DFT results

crystal & space group & system & functional & remark & result & experiment \\
\hline
triclinic C$_{4}$H$_{5}$N$_{3}$Se$_{5}$ & P$\bar{1}$ & - & HLE16 & - & calculated band gap 1.4 eV & - \\
orthorhombic intermetallic Ba$_{3}$Pd$_{2}$Ag$_{2}$ & Immm & - & DFT (PBEsol) & - & formation energy per atom -0.4 eV per atom & - \\
Mg5BeS3Se3 & P3m1 & - & PET-MAD-S 1.6 (machine-learned potential) & - & softest optical mode frequency at q = 0 (negative if unstable) 34.45 1/cm & - \\
cubic Sr$_{2}$CoVO$_{6}$ (strontium cobalt vanadium oxide) & Fm$\bar{3}$m & - & DFT-LDA & - & formation energy per atom -2.7 eV per atom & - \\
B2 CsBr & - & - & MS0 & - & calculated minimum direct band gap 5.371 eV & band gap 7.3 eV (CsCl type, mostly low-temperature values) \\
V4Pd4AgAu3 & C2 & - & DFT (PBEsol) & doubtful & shortest V nearest-neighbour distance 2.694 Å; distance from V to its farthest first-shell neighbor 2.809 Å & - \\
triclinic C$_{4}$H$_{5}$N$_{3}$O$_{5}$ & P$\bar{1}$ & -2.4% biaxial strain in the (001) plane & HSE06+D3(BJ) & - & calculated minimum direct band gap 3.851 eV & - \\
trigonal NiPtO$_{4}$ (nickel platinum oxide) & P$\bar{3}$m1 & -1% uniaxial strain along [0001] & r2SCAN+SOC & - & hole eff. mass (directional harmonic avg.) 2.646 m_0 & - \\
CuNiO2 & C2/m & - & DFT (PBEsol) & - & avg. NN distance at the Ni site (4 neighbors) 1.933 Å & - \\
tetragonal intermetallic Mn$_{3}$CoIn$_{4}$ & P4/mmm & - & AM05 & - & density of electronic states g(E) within roughly 0.2 eV on either side of the Fermi level 0.693 states/eV per atom; spin polarization near E$_{F}$ -21.00 %; largest atomic spin magnetic moment 3.003 μ_B & - \\
monoclinic CoPSe & P2$_{1}$/c & - & PET-OMat-S (machine-learned potential) & - & formation energy per atom -0.5 eV per atom & - \\
orthorhombic intermetallic MnPtCo$_{3}$Ni$_{3}$ & Amm2 & - & PET-OMat-S (machine-learned potential) & without LO-TO splitting & ω$_{max}$(Γ) 259 1/cm & - \\
monoclinic C$_{5}$H$_{5}$ClISb & P2$_{1}$/m & - & r2SCAN+D3(BJ)-ATM & - & formation energy per atom 0.1 eV per atom & - \\
K2O & R-3m & - & HSE06 hybrid DFT & doubtful & hole eff. mass (directional harmonic avg.) 5.206 m_0 & - \\
trigonal GaPbIO$_{6}$ & P312 & - & HSE06 hybrid DFT & - & calculated minimum direct band gap 3.706 eV; hole eff. mass (directional harmonic avg.) 0.603 m_0 & - \\
tetragonal intermetallic ScTiAg$_{4}$ & P4/mmm & - & DFT (PBEsol) & - & ρ 8.452 g/cm3; nearest-neighbor distance averaged over all atoms 2.825 Å; cell parameter a 3.438 Å; unit-cell parameter c 8.715 Å; average distance from the Ag site to its first coordination shell 2.945 Å & - \\